Ba2MgOsO6 in Fm-3m by r2SCAN meta-GGA → bulk modulus B 137 GPa
Sr4InO5 in I4 by r2SCAN meta-GGA → bulk modulus B 90 GPa
Sm2Fe4Co13 in C2/m by r2SCAN meta-GGA → bulk modulus B 151 GPa
orthorhombic SrSnO3 in Pnma by r2SCAN+rVV10 → bulk modulus B 167 GPa
CrBe16Sn7Ge8As32 in P-4 by r2SCAN meta-GGA → bulk modulus B 72 GPa
Pd5Ag2Sn in I4/mmm by r2SCAN meta-GGA → bulk modulus B 151 GPa
ZnO by r2SCAN meta-GGA → bulk modulus B 150 GPa; vs expt.: bulk modulus 144.7 GPa (optical interferometry)
AgCd2AlS4 in I-42m by DFT (PBEsol) → bulk modulus B 67 GPa
Hg5Te4Se in P3m1 by r2SCAN+rVV10 → bulk modulus B 44 GPa
AgZnInTe3 in I-42d by r2SCAN+rVV10 → bulk modulus B 47 GPa
RhIr4 in I4/m by r2SCAN+rVV10 → bulk modulus B 374 GPa
Ni2Te in P-3m1 by r2SCAN+rVV10 → bulk modulus B 60 GPa